ScVO₈Se₂ (P2₁/c, No. 14) by DFT-r2SCAN -> C11 69.6 GPa, C12 18.6 GPa, C13 16.0 GPa, C22 77.1 GPa, C23 23.5 GPa, C33 74.9 GPa
Zn₂Ag₃Mg₂ (C2/m, No. 12) by DFT-r2SCAN -> absorptive part of the interband relative permittivity at 3 eV 10, absorptive part of the interband relative permittivity at 5 eV 2.3
SrLa2GaN (P4/mmm) by r²SCAN+rVV10 -> mean atomic volume 26.2 Å^3/atom
MnNpO₆H₂ (P1̄, No. 2) by DFT-r2SCAN -> E_hull 120 meV per atom, cohesive energy 4.92 eV per atom, crystallographic density D_x 6.07 g/cm³, formation energy E_f calculated with spin–orbit coupling (SOC) -2.014 eV per atom
Bi₂AuPr (P4/nmm, No. 129) by r²SCAN+rVV10 (remark: 4f levels left out) -> computed electronic band gap 0.00 eV
AlS (C2/m, No. 12) by r²SCAN+rVV10 -> hole eff. mass (10° from a) 0.23 m_0, b-axis hole effective mass 5.3 m_0, effective mass of holes at 10° to the ab-plane normal 8.4 m_0
KAsP₂O₈ (R3̄, No. 148) by r²SCAN shifted to the HSE06 gap -> long-wavelength index of refraction 1.63, optical dielectric constant 2.67, refractive index at 589 nm 1.65, long-wavelength refractive-index anisotropy 0.042, birefringence Δn at 589 nm 0.048, Abbe number 56
Pd₄ZrSc₃ (R3̄m, No. 166) by DFT-r2SCAN -> Re ε_r at 633 nm wavelength -5.6, dielectric loss factor ε″ at 633 nm wavelength 6.8
Pt₂ScSi (Cmcm, No. 63) by DFT-r2SCAN -> mean atoms-in-molecules (AIM) charge on Sc 1.70 e, mean atoms-in-molecules (AIM) charge on Pt -1.28 e, mean atoms-in-molecules (AIM) charge on Si 0.86 e
Ag₅Na₃Br₈ (R3̄m, No. 166) by r²SCAN+rVV10 -> VB1–VB2 splitting 0.00 eV
Lu₂PbTe₄ (P2/m, No. 10) by r²SCAN+rVV10 -> hole eff. mass (6° from a) 0.24 m_0, b-axis hole effective mass 0.44 m_0, effective mass of holes at 6° to the ab-plane normal 4.4 m_0
K3Ge(OH)S3·H2O (P-1) by DFT-r2SCAN -> bulk modulus B 19 GPa
PaSmSr₂O₆ (P2₁/c, No. 14) by r²SCAN shifted to the HSE06 gap -> long-wavelength index of refraction 1.90, optical dielectric constant 3.59, refractive index at 589 nm 1.92, long-wavelength refractive-index anisotropy 0.020, birefringence Δn at 589 nm 0.021, Abbe number 46
Ga₂In₃Mg₃ (C2/m, No. 12) by DFT-r2SCAN -> spectral width of the hyperbolic regime 0.00 eV, interband ε_2 averaged over 800–2500 nm 93
Au₂MgSc₃ (Pmc2₁, No. 26) by DFT-r2SCAN -> intensity reflection coefficient at 450 nm 48 %, intensity reflection coefficient at 550 nm 45 %, intensity reflection coefficient at 633 nm 48 %, intensity reflection coefficient at 650 nm 49 %
Mo₂TiB₂ (P4/mbm, No. 127) by DFT-r2SCAN -> absorptive part of the interband relative permittivity at 3 eV 19, absorptive part of the interband relative permittivity at 5 eV 14
TiSi₂O₆ (Pbca, No. 61) by DFT-r2SCAN -> mean atomic volume 11.6 Å^3/atom
C10H11Cl4CuN3 (P-1) by r²SCAN+rVV10 shifted to the HSE06 gap -> RI at 589 nm (vibration direction 7° from a) 1.63, refractive index n for 589 nm light polarised normal to (001) 1.90, n(589 nm) at 25° from the b axis 2.05
RbCd(NO2)3 (R3) by DFT-r2SCAN -> 2p orbital population per O atom (occupied states) 4.5, centroid of the occupied O 2p PDOS (E_VBM = 0) -4.28 eV
Fe₂As (P4/nmm, No. 129) by DFT-r2SCAN -> σ_abs/V for a small spherical nanoparticle in water at λ = 400–700 nm 18 μm²/μm³, σ_abs/V for a small spherical nanoparticle in water at λ = 700–1350 nm 5.6 μm²/μm³
RbMoS₂O₈ (P3̄, No. 147) by r²SCAN+U -> effective density of states for holes at room temperature 1.7e+21 cm⁻³, E(VB) − E(VB−1) in the spin channel of the valence-band maximum 0.32 eV, separation of the valence-band edges of the two spin channels 1.40 eV
Mo₂TlO₂Cl₇ (Pmmn, No. 59) by r²SCAN+U+rVV10 -> elastic shear modulus 9.0 GPa, E-modulus 22.7 GPa, Poisson's ratio (μ) 0.27, crystallographic density D_x 3.89 g/cm³, bulk modulus of elasticity 15.7 GPa, elastic anisotropy index Aᵁ 0.33
InPd₉Hf₂ (P4/mmm, No. 123) by DFT-r2SCAN -> density of states at the Fermi energy including spin-orbit interaction 0.20 per eV per atom
ZnNi₂La₂ (Cmmm, No. 65) by DFT-r2SCAN -> C11 85.7 GPa, C12 57.8 GPa, C13 57.1 GPa, C22 68.6 GPa, C23 46.6 GPa, C33 93.6 GPa
RuIr2Cu (P4/mmm) by DFT-r2SCAN -> Re ε_r at 633 nm wavelength -18, dielectric loss factor ε″ at 633 nm wavelength 35
Ca2NiCoSi4O12 (C2) by r²SCAN+U -> largest sphere-integrated spin magnetisation 2.63 μ_B
C₁₀H₁₀O₃ (P1̄, No. 2) by r²SCAN+rVV10 -> computed electronic band gap 2.39 eV
InSr₂Si₂ (Cmmm, No. 65) by DFT-r2SCAN -> unscreened Drude ħω_p 4.27 eV, smallest principal value of unscreened ħω_p 4.00 eV, energy of the lowest-lying plasmon 11.85 eV, plasmonic figure of merit −ε′/ε″ at 633 nm 0.13, solar absorptance at zero transmittance 50 %, daylight transmittance of a 10 nm film 39 %
Au₅Zr₄Mg (P4/mmm, No. 123) by DFT-r2SCAN -> minimum Mg–Au interatomic distance 2.84 angstrom, minimum Zr–Au interatomic distance 2.96 angstrom
GaHfRu₂ (P4/mmm, No. 123) by DFT-r2SCAN -> 4p orbital population per Ga atom (occupied states) 2.1, centre of gravity of the occupied Ga 4p states with respect to the Fermi energy -3.46 eV
Na4YPu3S8 (R-3m) by DFT-r2SCAN -> Pu spin moment magnitude (with SOC) 4.56 μ_B, net spin magnetisation including spin-orbit coupling 14.55 μB per formula unit
Ag2SeBr8 (P-1) by r²SCAN+rVV10 -> E_hull 47 meV per atom, cohesive energy 2.09 eV per atom, crystallographic density D_x 4.83 g/cm³